- Si(100)-(2×1) slab fully F-capped at the dimers, one F per dimer atom, etch step F2(g) → F (on a further Si) + F (on its neighbour Ge and a further Si), with the surface's Ge-Si parted (the first reaction of F2 near the Si-Ge dimer bond of (*Ge)2(*GeF)SiF; Ge in place of three of the site's Si neighbours), 1.18 nm² cell: transition-state theory on RPBE//r2SCAN+rVV10 (remark: r2SCAN+rVV10 missed its lab check on barriers; another bond may react more easily) log10 of the rate per vacant site in s⁻¹ for barrier crossing from the gas phase, 1 Torr and 25 °C -3.2, log10 of the rate per vacant site in s⁻¹ for barrier crossing from the gas phase, 1 Torr and 250 °C -0.4, log10 of the rate per vacant site in s⁻¹ for barrier crossing from the gas phase, 1 Torr and 600 °C 1.2